Relaxed structures from a DFT study of the reaction AlCl3* → AlCl2* + Cl* on Al-terminated θ-CuAl2(001) precovered with 1.1 iPr-amd per nm²

They can include metastable forms and reference structures, such as a clean host or a free molecule. Learned potentials proposed many of the starting structures, and made any amorphous part.

A slab (Al80C16Cu30H34N4), relaxed in rev-vdW-DF2 with the first 60 atoms held:
164
Lattice="13.5152 0 0 0 13.5152 0 0 0 25" pbc="T T F"
Al 2.275 0.068 6
Al 5.474 0.428 6
Al 13.447 2.275 6
Al 3.131 2.635 6
Al 7.681 2.771 6
Al 10.88 3.131 6
Al 5.338 4.978 6
Al 8.537 5.338 6
Al 13.087 5.474 6
Al 2.771 5.834 6
Al 10.744 7.681 6
Al 0.428 8.041 6
Al 4.978 8.177 6
Al 8.177 8.537 6
Al 2.635 10.384 6
Al 5.834 10.744 6
Al 10.384 10.88 6
Al 0.068 11.24 6
Al 8.041 13.087 6
Al 11.24 13.447 6
Cu 0 0 7.218
Cu 9.461 1.352 7.218
Cu 5.406 2.703 7.218
Cu 1.352 4.055 7.218
Cu 10.812 5.406 7.218
Cu 6.758 6.758 7.218
Cu 2.703 8.109 7.218
Cu 12.164 9.461 7.218
Cu 8.109 10.812 7.218
Cu 4.055 12.164 7.218
Al 3.987 0.924 8.435
Al 7.186 1.284 8.435
Al 11.736 1.419 8.435
Al 1.419 1.779 8.435
Al 9.393 3.627 8.435
Al 12.591 3.987 8.435
Al 3.627 4.122 8.435
Al 6.826 4.482 8.435
Al 1.284 6.33 8.435
Al 4.482 6.69 8.435
Al 9.033 6.826 8.435
Al 12.232 7.186 8.435
Al 6.69 9.033 8.435
Al 9.889 9.393 8.435
Al 0.924 9.529 8.435
Al 4.122 9.889 8.435
Al 12.096 11.736 8.435
Al 1.779 12.096 8.435
Al 6.33 12.232 8.435
Al 9.529 12.591 8.435
Cu 0 0 9.653
Cu 9.461 1.352 9.653
Cu 5.406 2.703 9.653
Cu 1.352 4.055 9.653
Cu 10.812 5.406 9.653
Cu 6.758 6.758 9.653
Cu 2.703 8.109 9.653
Cu 12.164 9.461 9.653
Cu 8.109 10.812 9.653
Cu 4.055 12.164 9.653
Al 5.502 0.415 10.801
Al 13.427 2.297 10.777
Al 3.119 2.603 10.782
Al 7.704 2.788 10.818
Al 10.904 3.144 10.786
Al 5.302 4.987 10.805
Al 8.531 5.329 10.802
Al 13.066 5.482 10.836
Al 2.754 5.833 10.816
Al 10.728 7.678 10.82
Al 0.403 8.009 10.763
Al 4.965 8.214 10.787
Al 8.163 8.537 10.824
Al 2.635 10.4 10.85
Al 5.807 10.739 10.777
Al 10.404 10.933 10.784
Al 0.109 11.238 10.78
Al 8.04 13.097 10.823
Al 2.266 0.046 10.86
Al 11.274 13.479 10.888
Cu 5.437 2.719 12.117
Cu 10.814 5.442 12.118
Cu 6.708 6.795 12.131
Cu 2.723 8.156 12.126
Cu 12.13 9.415 12.119
Cu 8.077 10.825 12.117
Cu 4.027 12.169 12.124
Cu 0.036 0.01 12.188
Cu 9.505 1.357 12.153
Cu 1.278 4.1 12.15
Al 1.522 1.817 13.011
Al 11.873 1.792 13.029
Al 1.129 6.466 12.972
Al 4.415 6.588 13.029
Al 6.387 9.155 12.997
Al 9.811 9.337 12.983
Al 0.899 9.631 12.973
Al 4 0.956 13.067
Al 7.191 1.206 13.068
Al 9.403 3.65 13.097
Al 3.596 4.097 13.087
Al 6.905 4.495 13.063
Al 8.987 6.848 13.067
Al 12.122 11.712 13.094
Al 6.299 12.239 13.101
Al 9.619 12.546 13.075
Al 12.081 7.232 13.358
Al 3.862 10.056 13.412
Al 1.837 12.141 13.364
Al 12.602 4.401 13.478
H 4.253 8.294 15.082
H 11.051 8.953 15.082
H 1.027 0.298 15.189
H 0.217 3.147 15.302
N 11.854 7.092 15.299
N 3.366 10.118 15.305
N 2.099 12.078 15.312
N 12.692 4.912 15.371
H 1.83 4.859 15.844
C 11.345 8.329 15.949
H 13.25 9.362 15.914
C 12.235 6.013 15.998
H 1.961 7.887 15.975
C 3.895 8.884 15.954
C 2.661 11.048 15.969
C 1.391 13.175 16.021
H 3.094 0.992 16.147
C 13.445 3.858 16.107
H 13.067 12.034 16.13
H 9.347 7.521 16.233
H 5.881 9.718 16.215
H 11.703 2.65 16.563
C 2.858 7.966 16.611
C 12.44 9.156 16.633
C 1.267 4.372 16.656
H 3.291 6.957 16.698
C 0.106 12.755 16.75
C 2.334 0.564 16.82
C 10.051 8.184 16.76
C 5.162 9.111 16.787
H 9.575 9.173 16.843
H 12.973 0.116 16.883
H 1.874 3.532 17.025
H 5.633 8.139 17.001
H 12.017 10.12 16.953
C 12.612 3.007 17.072
H 1.766 1.395 17.263
H 13.199 2.128 17.371
H 1.166 5.095 17.477
C 12.091 6.01 17.504
H 12.885 8.673 17.515
C 2.424 10.873 17.452
H 2.861 0.054 17.637
H 2.553 8.283 17.617
H 1.5 10.295 17.605
H 4.98 9.611 17.748
H 0.273 12.309 17.739
H 11.134 5.532 17.766
H 10.198 7.801 17.778
H 12.087 7.016 17.921
H 3.243 10.334 17.93
H 12.313 3.523 17.991
H 12.886 5.448 17.994
H 2.302 11.827 17.965
